DFT results

Within r2SCAN ΔSCF on r2SCAN+rVV10 geometries, an F atom (in F3Si; bonded to Si; one of 3 alike) of reacted SiF4 (split into F3Si (on O) and F (on Si)) on SiO₂ (amorphous, dried, strained and exposed Si, free OH: 1.4/nm²) (areal coverage of 0.69 per square nanometer) (remark: its lab check passed, but had no case like this; one small patch, and a learned potential made the glass; the surface is metastable, as it has a lower form; other products may be lower) is found to have a F 1s binding energy (referenced to the vacuum level of the adsorbate-free surface, calibrated to one measured line) of 693.29 eV.
An O atom (bonded to 1 In, 1 Ga and 1 Zn; 2.93 Å from the defect) at an O vacancy holding one H (charge +1; as H on metal; the missing O was bonded to 3 Ga and 1 Zn; nearest metals Ga at 2.1 Å, Zn at 2.2 Å, Ga at 2.4 Å, Ga at 2.5 Å and Ga at 3.1 Å) in low-density non-crystalline InGaZnO₄ (mass density 5.53 g/cm³) was studied in HSE06 on r2SCAN geometries (remark: such values missed their lab check; a learned potential made the glass; the structure isn't a minimum in HSE06), where its ¹⁷O quadrupole coupling C_Q (eQV_zz/h) equals 5.87 MHz.